AsH3 over chlorinated rutile TiO2(110) bearing Cl at 2.6 nm⁻² in terminal and 2.6 nm⁻² in bridging sites, molecularly adsorbed at 0.87 per nm² by r2SCAN+rVV10 -> surface distortion energy 0.16 eV, molecular deformation energy on adsorption 0.07 eV, E_int between the deformed adsorbate and surface -1.05 eV, change in nonlocal dispersion energy on adsorption -0.28 eV, adsorption-induced change in zero-point energy 0.07 eV, highest adsorbate harmonic frequency 2293 cm^-1